Computed values

Compound, Symmetry, System, Functional, "RPBE E_ads(H2O, molecular) [eV]"
Nd5Te7 (001) surface, C2/m, -, RPBE, -0.75
YHf2N3 (10-12) surface, P-3m1, -, RPBE, -0.48
Ti4In2ON (10-11) surface, P-3m1, -, RPBE, -0.50
Ca3InO, Pm-3m, (100) surface, RPBE, -0.42
rock salt titanium nitride (100) surface, -, -, RPBE, -0.21
Mg7In2 (11-3) surface, C2/m, -, RPBE, -0.30
LiCu3 (112) surface, I4/mmm, -, RPBE, -0.40
Nb3Ni, Pm-3n, (111) surface, RPBE, -0.68
Hf6C5O (131) surface, C2/m, -, RPBE, -0.46
Nb2Se (001) surface, C2/m, -, RPBE, -0.31
Ir2ZnSi (102) surface, P4/mmm, -, RPBE, -0.11
HfTa2N4, C2/m, (201) surface, RPBE, -0.49
MgCoSi2 (010) surface, Cmcm, -, RPBE, -0.72
Ca2IrSi (0001) surface, R3m, -, RPBE, -0.53
La2In3Bi3 (112) surface, Pmmm, -, RPBE, -0.50
Sc4TiN5 (31-2) surface, C2/m, -, RPBE, -0.36
BaCu2Sb2 (116) surface, I4/mmm, -, RPBE, -0.47
Ni15Zn4Al (115) surface, P4/mmm, -, RPBE, -0.13
Hf2Fe3Ir (10-10) surface, P63/mmc, -, RPBE, -0.70
Na3Sn4S8, C2/m, (001) surface, RPBE, -0.37